Q: What does r²SCAN-D4/SMD//B3LYP-D4 give for the aqueous cleavage of the Si-Ge bond of SiH2-Ge on an edge of a ten-atom cage cut from silicon and capped with H, as on a (100) face, with Si elsewhere (a cluster model of SiGe) by water (extra explicit H2O: 3, medium: pure water, mechanism: direct with no adduct) (remark: this method missed its lab check)?
A: The ΔG_RC relative to isolated reactants (T = 25 °C) is 19.3 kJ mol⁻¹, the Gibbs energy of the first transition state relative to the separated reactants (Si-O forms, Si-Ge breaks and 2 H transfers, 25 °C) is 91.1 kJ/mol, the G(intermediate) − G(separated reactants) at 25 °C (bond broken, new group on the center) is 78.6 kJ mol⁻¹, the G(TS2, 2 H transfers) − G(separated reactants) at 25 °C is 76.0 kJ mol⁻¹ and the ΔG(separated reactants → product complex) at 25 °C is -8.0 kJ mol⁻¹.

Task: estimate the r²SCAN-D4/SMD//B3LYP-D4 result for aqueous-phase Ge–O hydrolysis of Ge(OH)3-OSiH3, a cluster mimicking the oxide on SiGe, with H3O⁺ as the acid (no additional explicit H2O molecules, 1 mol/L etchant, associative route) (remark: this method missed its lab check; with so few waters the separated reactants lie too high, so the etchant seems too reactive).
Answer: ΔG_RC relative to isolated reactants (T = 25 °C) -5.8 kJ mol⁻¹, free energy of TS1 (Ge–O formation with H transfer) relative to the isolated reactants at 25 °C 52.8 kJ mol⁻¹, G(adduct intermediate) − G(separated reactants) at 25 °C 12.6 kJ mol⁻¹ and ΔG(separated reactants → product complex) at 25 °C 15.0 kJ mol⁻¹

Q: What does ωB97M-V/C-PCM//B3LYP-D4 give for aqueous-phase Si–N bond scission by H3PO4 + H3O⁺ in the SiCN model cluster Si(CH3)(NH2)2-NHSiH3 (associative mechanism, 3 additional explicit waters, preformed etchant complex at 1 mol/L) (remark: this method missed its lab check)?
A: The ΔG_RC relative to isolated reactants (T = 25 °C) is -32.7 kJ mol⁻¹, the first transition-state free energy referenced to the reactants at infinite separation (silicon–oxygen bond formation, 25 °C) is -20.9 kJ mol⁻¹, the G_rel of the 1st intermediate (adduct, T = 25 °C, referenced to separated reactants) is -90.1 kJ mol⁻¹, the TS2 free energy referenced to the free reactants (H-transfer step, T = 25 °C) is -25.3 kJ mol⁻¹, the relative Gibbs energy of the adduct INT2 (25 °C, separated reactants as zero) is -54.2 kJ mol⁻¹ and the Gibbs free energy of TS3 (Si-N bond cleavage) relative to the separated reactants at 25 °C is -40.0 kJ mol⁻¹.

Q: What does LC-ωPBE-D3(BJ)/SMD//B3LYP-D4 give for the aqueous cleavage of the Si-O bond of Si(OH)2-O in the ring Si(OH)2O(SiH2O)4 (a cluster model of SiO2) by HF with HCl (associative mechanism, 3 additional explicit waters, preformed etchant complex at 1 mol/L) (remark: this method missed its lab check)?
A: The ΔG_RC relative to isolated reactants (T = 25 °C) is 16.2 kJ mol⁻¹, the free energy of TS1 (Si–F formation with H transfer) relative to the isolated reactants at 25 °C is 59.9 kJ mol⁻¹, the G_rel of the 1st intermediate (adduct, T = 25 °C, referenced to separated reactants) is 44.4 kJ mol⁻¹, the relative Gibbs energy of the adduct INT2 (25 °C, separated reactants as zero) is 36.1 kJ mol⁻¹, the Gibbs free energy of TS3 (Si-O bond cleavage) relative to the separated reactants at 25 °C is 42.8 kJ mol⁻¹ and the ΔG(separated reactants → product complex) at 25 °C is 7.4 kJ mol⁻¹.

Q: What does LC-ωPBE-D3(BJ)/SMD//B3LYP-D4 give for Si–Si backbond rupture by NH2O⁻ in an aqueous medium at a Si(111) site modeled as a SiF-Si corner of a Si10 cage with H termination (3 additional explicit H₂O, etchant at 1 mol L⁻¹, associative reaction path) (remark: this method missed its lab check)?
A: The ΔG_RC relative to isolated reactants (T = 25 °C) is 24.8 kJ mol⁻¹, the first transition-state free energy referenced to the reactants at infinite separation (silicon–oxygen bond formation, 25 °C) is 34.2 kJ mol⁻¹, the G_rel of the 1st intermediate (adduct, T = 25 °C, referenced to separated reactants) is -7.1 kJ mol⁻¹, the Gibbs energy of the second transition state relative to the separated reactants (Si-O forms and Si-Si breaks, 25 °C) is 55.4 kJ/mol, the G_rel of intermediate 2 after bond scission and attachment of a new group to the center (25 °C, reference: separated reactants) is 40.5 kJ mol⁻¹ and the relative Gibbs energy of the third transition state (hydrogen transfer, 25 °C, separated reactants = 0) is 35.9 kJ mol⁻¹.

Task: estimate the ωB97M-V/C-PCM//B3LYP-D4 result for OH⁻ attack on a Ge(SiH3)(OH)2-SiH3 cluster representing SiGe with Ge–Si bond rupture in aqueous medium (4 additional explicit H₂O, etchant at 1 mol L⁻¹, associative reaction path) (remark: this method missed its lab check).
Answer: ΔG_RC relative to isolated reactants (T = 25 °C) -0.2 kJ mol⁻¹, free energy of TS1 (Ge–O formation with H transfer) relative to the isolated reactants at 25 °C 20.1 kJ mol⁻¹, G_rel of the 1st intermediate (adduct, T = 25 °C, referenced to separated reactants) 10.3 kJ mol⁻¹, Gibbs free energy of TS2 (Ge–Si bond cleavage) relative to the separated reactants at 25 °C 59.8 kJ mol⁻¹, G_rel of intermediate 2 after bond scission and attachment of a new group to the center (25 °C, reference: separated reactants) 55.5 kJ mol⁻¹ and relative Gibbs energy of the third transition state (hydrogen transfer, 25 °C, separated reactants = 0) 63.7 kJ mol⁻¹

Q: What does ωB97M-V/C-PCM//B3LYP-D4 give for the aqueous cleavage of the Ti-N bond of Ti(OH)3-NHTi(OH)3 (a cluster model of the oxidised surface of a nitride of Ti) by two HF (1 M pre-complexed etchant, +3 explicit H2O, new metal-ligand bond forms first) (remark: this method missed its lab check; includes the metal's uptake of water; the metal may hold too few waters; forms with a further bridge, which can be much lower, were left out)?
A: The ΔG_RC relative to isolated reactants (T = 25 °C) is -64.6 kJ mol⁻¹, the free energy of the second transition state (formation of the Ti–F bond) relative to the isolated reactants at 25 °C is -73.8 kJ mol⁻¹, the G_rel of intermediate 2 after coordination of a new non-water ligand to the metal and before bond cleavage (25 °C, reference: separated reactants) is -128.5 kJ mol⁻¹ and the Gibbs free energy of TS3 (Ti-N bond cleavage) relative to the separated reactants at 25 °C is -101.7 kJ mol⁻¹.

Q: What does r²SCAN-D4/SMD//B3LYP-D4 give for the breaking of the Si-O bond in SiF3-OH with H2PO4⁻ as the aqueous etching species (3 additional explicit H₂O, etchant at 1 mol L⁻¹, associative reaction path) (remark: this method missed its lab check)?
A: The ΔG_RC relative to isolated reactants (T = 25 °C) is -4.7 kJ mol⁻¹, the first transition-state free energy referenced to the reactants at infinite separation (silicon–oxygen bond formation, 25 °C) is 4.0 kJ mol⁻¹, the G_rel of the 1st intermediate (adduct, T = 25 °C, referenced to separated reactants) is -21.2 kJ mol⁻¹, the relative Gibbs energy of the adduct INT2 (25 °C, separated reactants as zero) is 2.0 kJ mol⁻¹, the Gibbs free energy of TS3 (Si-O bond cleavage) relative to the separated reactants at 25 °C is 20.6 kJ mol⁻¹ and the ΔG(separated reactants → product complex) at 25 °C is 13.0 kJ mol⁻¹.

Task: estimate the LC-ωPBE-D3(BJ)/SMD//B3LYP-D4 result for the aqueous cleavage of the Ge-O bond of GeCl(OH)2-OGeH3 (a cluster model of GeO2) by HF with H3O⁺ (3 further explicit waters, etchant at 1 mol/L, its parts already together, associative path) (remark: this method missed its lab check).
Answer: ΔG_RC relative to isolated reactants (T = 25 °C) 21.7 kJ mol⁻¹

Task: estimate the PBE0-D3(BJ)/SMD//B3LYP-D4 result for the aqueous oxidation of the Ge-Ge bond of GeH3-GeH3 (a cluster model of germanium) by H2O2 with F⁻ (one-step oxidation mechanism, with 3 additional explicit waters, etchant as a preformed complex at 1 M) (remark: this method missed its lab check).
Answer: ΔG_RC relative to isolated reactants (T = 25 °C) 18.9 kJ mol⁻¹, ΔG‡ relative to separated reactants for 2 Ge-O bonds forming, Ge-Ge bond breaking, O-O bond breaking and H transfer, 25 °C 152.7 kJ mol⁻¹ and ΔG(separated reactants → product complex) at 25 °C -310.7 kJ mol⁻¹

Task: estimate the r²SCAN-D4/SMD//B3LYP-D4 result for the aqueous cleavage of the Si-O bond of SiF3-OSiH3 (a cluster model of SiO2) by H2O2 (keeping its O-O bond) (3 further explicit waters, etchant at 1 mol/L, associative path) (remark: this method missed its lab check).
Answer: ΔG_RC relative to isolated reactants (T = 25 °C) 26.5 kJ mol⁻¹, first transition-state free energy referenced to the reactants at infinite separation (silicon–oxygen bond formation, 25 °C) 33.5 kJ mol⁻¹, G_rel of the 1st intermediate (adduct, T = 25 °C, referenced to separated reactants) 11.4 kJ mol⁻¹, TS2 free energy referenced to the free reactants (H-transfer step, T = 25 °C) 22.3 kJ mol⁻¹, relative Gibbs energy of the adduct INT2 (25 °C, separated reactants as zero) 9.6 kJ mol⁻¹ and Gibbs free energy of TS3 (Si–O bond formation with H transfer) relative to the separated reactants at 25 °C 46.3 kJ mol⁻¹

Q: What does ωB97M-V/SMD//B3LYP-D4 give for Al–Sb bond cleavage in AlCl2(H2O)-SbH2 (a cluster model of AlSb) by HBr in aqueous solution (explicit solvation by 3 extra waters, 1 molar etchant in preassociated form, direct channel, not via an adduct) (remark: this method missed its lab check; includes the metal's uptake of water; the metal may hold too few waters)?
A: The ΔG_RC relative to isolated reactants (T = 25 °C) is 13.4 kJ mol⁻¹, the relative Gibbs free energy of transition state 1 (H transfer, 25 °C, separated reactants = 0) is 47.2 kJ mol⁻¹, the ΔG of INT relative to isolated reactants at 25 °C (bond uncleaved, no new non-water ligand on the metal) is -65.6 kJ mol⁻¹, the G(TS2) − G(separated reactants), Al–Br forming, Al–Sb breaking, 25 °C is -9.0 kJ mol⁻¹ and the ΔG(separated reactants → product complex) at 25 °C is -68.6 kJ mol⁻¹.

Task: estimate the ωB97M-V/SMD//B3LYP-D4 result for the aqueous cleavage of the Si-H bond of Si(OSiH3)(SiH3)2-H (a cluster model of silicon's native oxide) by F⁻ with NH4⁺ (3 further explicit waters, etchant at 1 mol/L, its parts already together, associative path) (remark: this method missed its lab check).
Answer: ΔG_RC relative to isolated reactants (T = 25 °C) 14.8 kJ mol⁻¹, G(adduct intermediate) − G(separated reactants) at 25 °C 26.6 kJ mol⁻¹, Gibbs free energy ΔG at 25 °C of the second transition state, in which the Si–H bond breaks and hydrogen is transferred, referenced to infinitely separated reactants 75.0 kJ mol⁻¹ and ΔG(separated reactants → product complex) at 25 °C -49.1 kJ mol⁻¹

Q: What does ωB97M-V/C-PCM//B3LYP-D4 give for the aqueous oxidation of the Ge-Ge bond of Ge(OH)3-GeH3 (a cluster model of germanium) by H2O2 with NH3 (3 further explicit waters, etchant at 1 mol/L, its parts already together, multistep oxidation) (remark: this method missed its lab check)?
A: The ΔG_RC relative to isolated reactants (T = 25 °C) is 18.4 kJ mol⁻¹, the free energy of TS1 (Ge–O formation with H transfer) relative to the isolated reactants at 25 °C is 37.3 kJ mol⁻¹, the G(adduct intermediate) − G(separated reactants) at 25 °C is 30.2 kJ mol⁻¹ and the ΔG(separated reactants → product complex) at 25 °C is -328.5 kJ mol⁻¹.

Task: estimate the LC-ωPBE-D3(BJ)/SMD//B3LYP-D4 result for the attack of the HO2⁻ anion on the Si-N bond of the silicon nitride model cluster Si(NH2)F2-NHSiH3 in aqueous solution, cleaving it with the O-O bond of the anion preserved (3 additional explicit H₂O, etchant at 1 mol L⁻¹, associative reaction path) (remark: this method missed its lab check).
Answer: ΔG_RC relative to isolated reactants (T = 25 °C) 14.3 kJ mol⁻¹, first transition-state free energy referenced to the reactants at infinite separation (silicon–oxygen bond formation, 25 °C) 34.8 kJ mol⁻¹, G_rel of the 1st intermediate (adduct, T = 25 °C, referenced to separated reactants) -20.0 kJ mol⁻¹, TS2 free energy referenced to the free reactants (H-transfer step, T = 25 °C) -4.8 kJ mol⁻¹, relative Gibbs energy of the adduct INT2 (25 °C, separated reactants as zero) -13.2 kJ mol⁻¹ and ΔG of TS3 vs. separated reactants (Si-O bond forming, 2 H transfers, 25 °C) 8.9 kJ mol⁻¹

Task: estimate the ωB97M-V/C-PCM//B3LYP-D4 result for OH⁻-induced Si-H bond rupture in the SiH2(CH3)-H cluster of hydrogen-rich SiC or SiCO in water (3 additional explicit H₂O, etchant at 1 mol L⁻¹, associative reaction path) (remark: this method missed its lab check).
Answer: ΔG_RC relative to isolated reactants (T = 25 °C) 33.6 kJ mol⁻¹, first transition-state free energy referenced to the reactants at infinite separation (silicon–oxygen bond formation, 25 °C) 50.8 kJ mol⁻¹, G_rel of the 1st intermediate (adduct, T = 25 °C, referenced to separated reactants) 42.8 kJ mol⁻¹, Gibbs free energy of TS2 (Si–H bond cleavage) relative to the separated reactants at 25 °C 61.3 kJ mol⁻¹, G_rel of intermediate 2 after bond scission and attachment of a new group to the center (25 °C, reference: separated reactants) 37.3 kJ mol⁻¹ and relative Gibbs energy of the third transition state (hydrogen transfer, 25 °C, separated reactants = 0) 37.5 kJ mol⁻¹

Q: What does ωB97M-V/SMD//B3LYP-D4 give for the aqueous cleavage of the Zn-S bond of Zn(OH)(H2O)2-SH (a cluster model of ZnS) by HBr (3 further explicit waters, etchant at 1 mol/L, its parts already together, direct path with no adduct) (remark: this method missed its lab check; includes the metal's uptake of water; the metal may hold too few waters)?
A: The ΔG_RC relative to isolated reactants (T = 25 °C) is -59.4 kJ mol⁻¹, the ΔG(separated reactants → TS, 25 °C) for concerted Zn–Br formation and Zn–S cleavage is -18.0 kJ mol⁻¹ and the ΔG(separated reactants → product complex) at 25 °C is -26.4 kJ mol⁻¹.

Q: What does ωB97M-V/C-PCM//B3LYP-D4 give for the aqueous-phase reaction of OH⁻ with SiH2(SiH3)-SiH3 (Si cluster model) that breaks the Si-Si bond (etchant 1 mol dm⁻³, 1 additional explicit solvent water, associative mechanism) (remark: this method missed its lab check; with so few waters the separated reactants lie too high, so the etchant seems too reactive)?
A: The ΔG_RC relative to isolated reactants (T = 25 °C) is 31.0 kJ mol⁻¹, the G_rel of the 1st intermediate (adduct, T = 25 °C, referenced to separated reactants) is -15.0 kJ mol⁻¹, the free energy of the second transition state (Si–Si bond breaking) with respect to the isolated reactants at 25 °C is -5.8 kJ mol⁻¹, the G_rel of intermediate 2 after bond scission and attachment of a new group to the center (25 °C, reference: separated reactants) is -17.4 kJ mol⁻¹, the relative Gibbs energy of the third transition state (hydrogen transfer, 25 °C, separated reactants = 0) is -15.0 kJ mol⁻¹ and the ΔG(separated reactants → product complex) at 25 °C is -89.5 kJ mol⁻¹.

Task: estimate the ωB97M-V/C-PCM//B3LYP-D4 result for the silicon nitride wet-etch step in which two HF molecules cleave the Si-N bond of the model cluster Si(NH2)F2-NHSiH3 in water (associative mechanism, 3 additional explicit waters, preformed etchant complex at 1 mol/L) (remark: this method missed its lab check).
Answer: ΔG_RC relative to isolated reactants (T = 25 °C) 36.4 kJ mol⁻¹, first transition-state free energy referenced to the reactants at infinite separation (silicon–fluorine bond formation, 25 °C) 38.7 kJ mol⁻¹, G_rel of the 1st intermediate (adduct, T = 25 °C, referenced to separated reactants) -33.3 kJ mol⁻¹, ΔG‡ of TS2 (Si–F bond making with H transfer, 25 °C) measured from the separated reactants -15.5 kJ mol⁻¹, relative Gibbs energy of the adduct INT2 (25 °C, separated reactants as zero) -33.9 kJ mol⁻¹ and Gibbs free energy of the third intermediate (adduct) relative to the separated reactants at 25 °C -112.7 kJ mol⁻¹

Q: What does ωB97M-V/SMD//B3LYP-D4 give for the aqueous-phase reaction of HF2⁻ with Si(OH)3-SiH2F (Si cluster model) that breaks the Si-Si bond (3 additional explicit H₂O, etchant at 1 mol L⁻¹, associative reaction path) (remark: this method missed its lab check)?
A: The ΔG_RC relative to isolated reactants (T = 25 °C) is 10.1 kJ mol⁻¹, the first transition-state free energy referenced to the reactants at infinite separation (silicon–fluorine bond formation, 25 °C) is 36.7 kJ mol⁻¹, the G_rel of the 1st intermediate (adduct, T = 25 °C, referenced to separated reactants) is 18.5 kJ mol⁻¹, the free energy of the second transition state (Si–Si bond breaking) with respect to the isolated reactants at 25 °C is 54.7 kJ mol⁻¹, the G_rel of intermediate 2 after bond scission and attachment of a new group to the center (25 °C, reference: separated reactants) is 23.8 kJ mol⁻¹ and the relative Gibbs energy of the third transition state (hydrogen transfer, 25 °C, separated reactants = 0) is 28.9 kJ mol⁻¹.

Q: What does r²SCAN-D4/SMD//B3LYP-D4 give for H3PO4-mediated Si–N bond hydrolysis in SiF3–N(CH3)2 (SiCN cluster model) in water (3 additional explicit H₂O, etchant at 1 mol L⁻¹, associative reaction path) (remark: this method missed its lab check)?
A: The ΔG_RC relative to isolated reactants (T = 25 °C) is 16.8 kJ mol⁻¹, the free energy of TS1 (Si–O formation with H transfer) relative to the isolated reactants at 25 °C is 17.7 kJ mol⁻¹, the G_rel of the 1st intermediate (adduct, T = 25 °C, referenced to separated reactants) is -53.6 kJ mol⁻¹, the free energy of the second transition state (formation of the Si–O bond) relative to the isolated reactants at 25 °C is -24.1 kJ mol⁻¹, the relative Gibbs energy of the adduct INT2 (25 °C, separated reactants as zero) is -70.6 kJ mol⁻¹ and the G(TS3) − G(separated reactants) at 25 °C for Si–O bond breaking with 2 H transfers is -11.5 kJ mol⁻¹.

Task: estimate the r²SCAN-D4/SMD//B3LYP-D4 result for the cleavage of the Si–C bond in SiF3-CH2Si(OH)3 (model cluster for SiC or SiCO) by aqueous F⁻ (3 additional explicit H₂O, etchant at 1 mol L⁻¹, associative reaction path) (remark: this method missed its lab check).
Answer: ΔG_RC relative to isolated reactants (T = 25 °C) 4.9 kJ mol⁻¹, free energy of TS1 (Si–O formation with H transfer) relative to the isolated reactants at 25 °C 31.7 kJ mol⁻¹, G_rel of the 1st intermediate (adduct, T = 25 °C, referenced to separated reactants) -0.3 kJ mol⁻¹, G(TS2) − G(separated reactants) at 25 °C (TS2: Si–F formation + 3 H transfers) 49.4 kJ mol⁻¹, relative Gibbs energy of the adduct INT2 (25 °C, separated reactants as zero) 6.5 kJ mol⁻¹ and relative Gibbs free energy G_rel of TS3 versus separated reactants, Si-C bond breaking and H transfer, 25 °C 83.1 kJ mol⁻¹

Q: What does ωB97M-V/C-PCM//B3LYP-D4 give for the aqueous cleavage of the Sn-O bond of Sn(OH)3-OGa(OH)2(H2O) (a cluster model of an oxide of In, Ga, Zn or Sn, such as IGZO or ITO) by oxalic acid (microsolvated by 3 extra waters, 1 mol/L etchant, metal binds the entering ligand first) (remark: this method missed its lab check; includes the metal's uptake of water; the metal may hold too few waters; forms with a further bridge, which can be much lower, were left out)?
A: The ΔG_RC relative to isolated reactants (T = 25 °C) is -86.9 kJ mol⁻¹, the first transition-state free energy referenced to the reactants at infinite separation (tin–oxygen bond formation, 25 °C) is -64.7 kJ mol⁻¹, the Gibbs free energy of the first intermediate (bond intact, new non-water ligand on the metal) relative to the separated reactants at 25 °C is -102.5 kJ mol⁻¹, the free energy of the second transition state (formation of the Sn–O bond) relative to the isolated reactants at 25 °C is -71.8 kJ mol⁻¹, the G_rel of intermediate 2 after coordination of a new non-water ligand to the metal and before bond cleavage (25 °C, reference: separated reactants) is -143.4 kJ mol⁻¹ and the ΔG(separated reactants → product complex) at 25 °C is -109.1 kJ mol⁻¹.

Q: What does PBE0-D3(BJ)/SMD//B3LYP-D4 give for the aqueous oxidation of the Si-H bond of Si(OSiH3)2(SiH3)-H (a cluster model of silicon's native oxide) by H2O2 with F⁻ (microsolvated by 3 additional waters, 1 M etchant with its components preassociated, oxidation via a stepwise route) (remark: this method missed its lab check)?
A: The ΔG_RC relative to isolated reactants (T = 25 °C) is 33.7 kJ mol⁻¹, the free energy of TS1 (Si–O formation with H transfer) relative to the isolated reactants at 25 °C is 52.8 kJ mol⁻¹, the G(adduct intermediate) − G(separated reactants) at 25 °C is 44.5 kJ mol⁻¹, the free energy of the second transition state (H–O bond forming, Si–H and O–O bonds breaking, hydrogen transfer) with respect to the isolated reactants at 25 °C is 76.1 kJ mol⁻¹ and the ΔG(separated reactants → product complex) at 25 °C is -430.6 kJ mol⁻¹.

Task: estimate the DLPNO-CCSD(T)/CBS//B3LYP-D4 plus ωB97M-V/SMD solvation result for the aqueous oxidation of the Si-Si bond of SiH3-SiH3 (a cluster model of silicon) by HO2⁻ (no further explicit waters, etchant at 1 mol/L, multistep oxidation) (remark: this method missed its lab check; with so few waters the separated reactants lie too high, so the etchant seems too reactive).
Answer: ΔG_RC relative to isolated reactants (T = 25 °C) 23.5 kJ mol⁻¹, first transition-state free energy referenced to the reactants at infinite separation (silicon–oxygen bond formation, 25 °C) 31.3 kJ mol⁻¹, Gibbs free energy of the first intermediate (bond intact) relative to the separated reactants at 25 °C -5.4 kJ mol⁻¹, ΔG of TS2 relative to the separated reactants (Si–O formation and Si–O cleavage, 25 °C) 25.2 kJ mol⁻¹, relative Gibbs energy of the adduct INT2 (25 °C, separated reactants as zero) -5.9 kJ mol⁻¹ and Gibbs energy of the third transition state relative to the separated reactants (Si-O forms, Si-Si breaks and O-O breaks, 25 °C) 9.9 kJ/mol

Task: estimate the ωB97M-V/SMD//B3LYP-D4 result for the aqueous cleavage of the Si-O bond of Si(OH)3-OAs(OH)2 (a cluster model of arsenic-doped oxide) by HF2⁻ with NH4⁺ (associative mechanism, 3 additional explicit waters, preformed etchant complex at 1 mol/L) (remark: this method missed its lab check).
Answer: ΔG_RC relative to isolated reactants (T = 25 °C) 22.1 kJ mol⁻¹, first transition-state free energy referenced to the reactants at infinite separation (silicon–fluorine bond formation, 25 °C) 45.4 kJ mol⁻¹, G_rel of the 1st intermediate (adduct, T = 25 °C, referenced to separated reactants) 25.6 kJ mol⁻¹, TS2 free energy referenced to the free reactants (H-transfer step, T = 25 °C) 39.8 kJ mol⁻¹, relative Gibbs energy of the adduct INT2 (25 °C, separated reactants as zero) 37.2 kJ mol⁻¹ and ΔG(separated reactants → product complex) at 25 °C 0.7 kJ mol⁻¹

Task: estimate the ωB97M-V/SMD//B3LYP-D4 result for OH⁻ attack on an AlCl2(H2O)-PH2 cluster representing AlP with Al–P bond rupture in aqueous medium (with 3 extra water molecules treated explicitly, 1 mol L⁻¹ etchant, via hydrolysis) (remark: this method missed its lab check; includes the metal's uptake of water; the metal may hold too few waters).
Answer: ΔG_RC relative to isolated reactants (T = 25 °C) -77.6 kJ mol⁻¹, ΔG_TS (relative to separated reactants, Al-P breaking, H transfer, T = 25 °C) -31.5 kJ mol⁻¹ and ΔG(separated reactants → product complex) at 25 °C -157.3 kJ mol⁻¹

Task: estimate the ωB97M-V/SMD//B3LYP-D4 result for HF2⁻ attack on a SiF3-N(CH3)SiH3 cluster representing SiCN with Si–N bond rupture in aqueous medium (3 additional explicit H₂O, etchant at 1 mol L⁻¹, associative reaction path) (remark: this method missed its lab check).
Answer: ΔG_RC relative to isolated reactants (T = 25 °C) 25.3 kJ mol⁻¹, first transition-state free energy referenced to the reactants at infinite separation (silicon–fluorine bond formation, 25 °C) 28.2 kJ mol⁻¹, G_rel of the 1st intermediate (adduct, T = 25 °C, referenced to separated reactants) -11.4 kJ mol⁻¹, TS2 free energy referenced to the free reactants (H-transfer step, T = 25 °C) -2.2 kJ mol⁻¹, relative Gibbs energy of the adduct INT2 (25 °C, separated reactants as zero) -26.4 kJ mol⁻¹ and Gibbs energy ΔG of transition state 3 (silicon–oxygen bond formation) at 25 °C with respect to the reactants at infinite separation -17.2 kJ mol⁻¹

Task: estimate the ωB97M-V/SMD//B3LYP-D4 result for the aqueous-phase Ge–Ge cleavage reaction of Ge(GeH3)(OH)2-GeH3 (a cluster model for Ge) with F⁻ (4 additional explicit H₂O, etchant at 1 mol L⁻¹, associative reaction path) (remark: this method missed its lab check).
Answer: ΔG_RC relative to isolated reactants (T = 25 °C) 21.2 kJ mol⁻¹, first transition-state free energy referenced to the reactants at infinite separation (germanium–fluorine bond formation, 25 °C) 43.1 kJ mol⁻¹, G_rel of the 1st intermediate (adduct, T = 25 °C, referenced to separated reactants) 34.0 kJ mol⁻¹, free energy of the second transition state (Ge–Ge bond breaking) with respect to the isolated reactants at 25 °C 101.6 kJ mol⁻¹, G_rel of intermediate 2 after bond scission and attachment of a new group to the center (25 °C, reference: separated reactants) 93.7 kJ mol⁻¹ and relative Gibbs energy of the third transition state (hydrogen transfer, 25 °C, separated reactants = 0) 110.2 kJ mol⁻¹

Q: What does ωB97M-V/C-PCM//B3LYP-D4 give for the aqueous cleavage of the Si-P bond of SiH2(OH)-PH2 (a cluster model of phosphorus-doped silicon) by acid hydrolysis with H3O⁺ (3 extra explicit H2O, [etchant] = 1 M, direct route, no adduct) (remark: this method missed its lab check; probably too high, as the hydronium must stay beside the bond)?
A: The ΔG_RC relative to isolated reactants (T = 25 °C) is 38.2 kJ mol⁻¹, the relative Gibbs free energy of transition state 1 (H transfer, 25 °C, separated reactants = 0) is 73.6 kJ mol⁻¹, the Gibbs energy change on forming the intermediate (bond not yet broken) from the isolated reactants at 25 °C is 48.4 kJ mol⁻¹ and the ΔG(separated reactants → product complex) at 25 °C is -40.6 kJ mol⁻¹.

Q: What does r²SCAN-D4/SMD//B3LYP-D4 give for the aqueous oxidation of the Si-H bond of Si(OSiH3)(SiH3)2-H (a cluster model of silicon's native oxide) by ClO⁻ (3 further explicit waters, etchant at 1 mol/L, multistep oxidation) (remark: this method missed its lab check)?
A: The ΔG_RC relative to isolated reactants (T = 25 °C) is 27.5 kJ mol⁻¹, the G(adduct intermediate) − G(separated reactants) at 25 °C is 19.2 kJ mol⁻¹, the relative Gibbs free energy of transition state 2 vs. separated reactants, H–O bond forming, Si–H and O–Cl bonds breaking, at 25 °C is 32.7 kJ mol⁻¹ and the ΔG(separated reactants → product complex) at 25 °C is -390.6 kJ mol⁻¹.

Task: estimate the r²SCAN-D4/SMD//B3LYP-D4 result for the Si(C6H5)(OH)2-OSiH3 cluster (modelling a low-k film or a silane monolayer) undergoing Si-O bond cleavage by HF2⁻ in water (3 additional explicit H₂O, etchant at 1 mol L⁻¹, associative reaction path) (remark: this method missed its lab check).
Answer: ΔG_RC relative to isolated reactants (T = 25 °C) 1.9 kJ mol⁻¹, first transition-state free energy referenced to the reactants at infinite separation (silicon–fluorine bond formation, 25 °C) 39.8 kJ mol⁻¹, G_rel of the 1st intermediate (adduct, T = 25 °C, referenced to separated reactants) 25.1 kJ mol⁻¹, relative Gibbs energy of the adduct INT2 (25 °C, separated reactants as zero) 30.5 kJ mol⁻¹, Gibbs free energy of TS3 (Si-O bond cleavage) relative to the separated reactants at 25 °C 35.9 kJ mol⁻¹ and ΔG(separated reactants → product complex) at 25 °C -5.7 kJ mol⁻¹